Task: estimate the rev-vdW-DF2//r²SCAN+rVV10 result for the etch step *Al + *OH + HI(g) → *Al-I + H2O(g) (HI turning OH into H2O) on AlN(10-10), with one OH on each top Al and one H on each top N (0.93 nm² cell) (remark: not checked against measurements; the surface is metastable, as it has a lower form).
Answer: energy of reaction for infinitely separated reactants and products -0.04 eV and ΔEr for the most favorable site identified (isolated reactants → isolated products) -0.04 eV

Task: estimate the rev-vdW-DF2 result for the decomposition of surface-bound CCCHCHO to surface-bound CCCHCO and hydrogen adatom on Ir(100) (remark: not checked against measurements).
Answer: ΔrE for separately adsorbed species -0.24 eV

Task: estimate the r²SCAN+rVV10//rev-vdW-DF2 result for Rh(acac)3* → Rh(acac)2* + acac* on Rh(100) (acac: acetylacetonate) (remark: this method puts whole depositions too far uphill).
Answer: ΔrE for separately adsorbed species -2.08 eV

Q: What does r²SCAN+rVV10//rev-vdW-DF2 give for the surface reaction CH2OH_ads → CHOH_ads + H_ads on tetragonal MoSi2(110) terminated by both Mo and Si atoms (remark: not checked against measurements)?
A: The ΔrE for separately adsorbed species is 0.15 eV.

Task: estimate the optB88-vdW//rev-vdW-DF2 result for the reaction HCHO* → HCO* + H* on Ru(0001) precovered with 2.9 tmm per nm² (1.02 nm² cell, tmm: trimethylenemethane) (remark: not checked against measurements; an adsorbed state may be short-lived).
Answer: ΔrE for separately adsorbed species -0.22 eV

Q: What does PBE0-D3(BJ) on r²SCAN+rVV10 geometries give for the reaction La-O + HBr → La-Br + H-O of one molecule with one La-O bond in amorphous La2Si2O7 (lowest found in a search over such bonds) (remark: the same calculation in r2SCAN+rVV10 missed its lab check on reaction energies; a learned potential made the glass; the search is unsure in glasses with a metal; the attacked bond doesn't fully break)?
A: The overall reaction energy from the free gas molecule and guest-free glass to the product (negative if downhill) is -2.04 eV.

Task: estimate the optB88-vdW//rev-vdW-DF2 result for the reaction PH2* → PH* + H* on Al-terminated NiAl(100) (remark: not checked against measurements).
Answer: ΔrE for separately adsorbed species -0.84 eV

Q: What does rev-vdW-DF2 give for the surface reaction Ru(C2H5)Cl(CO)3* + H* ⟶ RuCl(CO)3* + C2H6* on the Al/Ru-terminated RuAl(110) slab (remark: this method puts whole depositions too far uphill; a ligand is bound by another atom than usual)?
A: The ΔrE for separately adsorbed species is -0.02 eV.

Q: What does r²SCAN+rVV10//rev-vdW-DF2 give for the reaction Ti(CH3)2Cp2* → Ti(CH3)Cp2* + CH3* on Si/Ti-terminated C54-TiSi2(131) (axes a < b < c) (remark: this method puts whole depositions too far uphill; an adsorbate's ring lies on the surface, and has nearly left its metal)?
A: The ΔrE for separately adsorbed species is -1.17 eV.

Q: What does optB88-vdW//rev-vdW-DF2 give for SiH2Cl2* dissociation to SiH2Cl* and Cl* on the Ni/Si-terminated NiSi(111) surface at a preadsorbed CH2CHCH2 coverage of 1.7 nm⁻² (1.16 nm² cell) (remark: not checked against measurements)?
A: The ΔrE for separately adsorbed species is -1.38 eV.

Task: estimate the optB88-vdW//rev-vdW-DF2 result for PH3(ads) → PH2(ads) + H(ads) on Al-terminated Ni2Al3(10-11) (remark: not checked against measurements).
Answer: ΔrE for separately adsorbed species -1.18 eV

Task: estimate the r²SCAN+rVV10//rev-vdW-DF2 result for the elementary step SiH2I2* → SiHI2* + H* on the I-precovered (6.3 per nm²) Si-terminated PtSi(011) surface, axes b < a < c (1.58 nm² cell) (remark: not checked against measurements; the surface itself rearranges).
Answer: ΔrE for separately adsorbed species 0.74 eV

Task: estimate the rev-vdW-DF2 result for the reaction Cu(iPr-amd)* → Cu* + iPr-amd* on Al/Cu-terminated θ-CuAl2(101) (iPr-amd: N,N'-diisopropylacetamidinate) (remark: this method puts whole depositions too far uphill).
Answer: ΔrE for separately adsorbed species 0.00 eV

Task: estimate the r²SCAN+rVV10 result for the etch step (*N)SiF3 + HF(g) + HF(g) → *NH + HF(g) + SiF4(g) (HF breaking the last Si-N back bond, with a second HF as the proton's relay; once the site has reacted with 2 HF) on a-Si3N4 surface model with 4.3 NH2 sites and 4.3 NH sites per nm² (at the Si that starts bonded to F at 1.57, F at 1.58, F at 1.59 and N at 1.68 Å, whose 1.68 Å bond breaks, 1.16 nm² cell) (remark: not checked against measurements; its edge-sharing tetrahedra may be unusually reactive; one patch of a glass that a learned potential made; one site of one small amorphous model; the reference surface relaxed to a lower form; the surface is metastable, as it has a lower form).
Answer: energy of reaction for infinitely separated reactants and products -0.47 eV

Task: estimate the ωB97M-V//r²SCAN+rVV10 result for the reaction SbH3(g) → SbH2* + H* (dissociative adsorption) at two top atoms that face each other across a trough (bare Si and bare Si) on otherwise hydrogen-covered silicon (110) surface (1.25 nm² cell) (remark: not checked against measurements).
Answer: reaction energy with the separated reactants as the zero of energy, to the product -3.09 eV

Task: estimate the rev-vdW-DF2 result for CH3OH* → CH2OH* + H* on Mo(321) precovered with 3.0 (CH3)3CN/nm² (1.67 nm² cell) (remark: not checked against measurements; the layer has a lower arrangement that the search missed; the search may have missed a lower arrangement of the layer).
Answer: ΔrE for separately adsorbed species -0.79 eV

Q: What does rev-vdW-DF2 give for the reaction SiH3Cl* → SiH2Cl* + H* on Si-terminated MnP-type RhSi(011) (axes b < a < c) precovered with 4.4 PF3 per nm² (1.58 nm² cell) (remark: not checked against measurements; an adsorbed state may be short-lived)?
A: The ΔrE for separately adsorbed species is -0.51 eV.

Task: estimate the rev-vdW-DF2 result for the reaction SiH3CH3* → CH3* + SiH3* on Co/Si-terminated CoSi(100) precovered with 6.8 CH3 per nm² (1.17 nm² cell) (remark: not checked against measurements; the layer rearranges into a higher form than its reference, and a lower one may exist).
Answer: ΔrE for separately adsorbed species 0.50 eV

Q: What does HSE06-D3(BJ)//r²SCAN+rVV10 with a CCSD(T) cluster correction give for the etch step (*O)3Si(OH) + HF(g) + NH3(g) → (*O)3SiF + H2O(g) + NH3(g) (HF replacing OH, with NH3 as the proton's relay) on hydroxylated α-quartz SiO2(10-10) with 7.6 vicinal silanols nm⁻² (1.31 nm² cell) (remark: not checked against measurements)?
A: The energy of reaction for infinitely separated reactants and products is 0.04 eV, the adsorbed product complex energy with respect to the isolated reactants is -1.12 eV and the total desorption energy of the two gaseous products is 1.15 eV.

Q: What does rev-vdW-DF2 give for the reaction SiCl4* → SiCl3* + Cl* on Si-terminated NiSi2(111) precovered with 5.2 Cl per nm² (1.15 nm² cell) (remark: not checked against measurements)?
A: The ΔrE for separately adsorbed species is -0.22 eV.

Q: What does rev-vdW-DF2 give for the reaction Hf(CH3)2Cp2* → Hf(CH3)2(Cp)* + (Cp)* on Si-terminated HfSi(210) (axes b < c < a) (remark: this method puts whole depositions too far uphill)?
A: The ΔrE for separately adsorbed species is -1.24 eV.

Task: estimate the RPBE//rev-vdW-DF2 result for the reaction Si3H8* → SiH3SiH2* + SiH3* on Ni-terminated δ-Ni2Si(100) (axes b < a < c) precovered with 2.9 PF3 per nm² (1.05 nm² cell) (remark: not checked against measurements; the layer rearranges into a higher form than its reference, and a lower one may exist; an adsorbate has partly split; it may split as it lands).
Answer: ΔrE for separately adsorbed species -1.18 eV

Task: estimate the r²SCAN+rVV10//rev-vdW-DF2 result for the reaction Zr(MeCp)* → Zr(cyclo[C(CH3)CHCCHCH])* + H* on Al-terminated D023-ZrAl3(110) (remark: this method puts whole depositions too far uphill).
Answer: ΔrE for separately adsorbed species 0.61 eV

Q: What does r²SCAN+rVV10//rev-vdW-DF2 give for the CH3N(CH3)CH2CH2N(CH2)CH2* fragmentation step giving CH3N(CH3)CH2CH2NCH2* + CH2* on a CoSi2(110) slab with an Co/Si mixed termination (remark: not checked against measurements)?
A: The ΔrE for separately adsorbed species is -1.05 eV.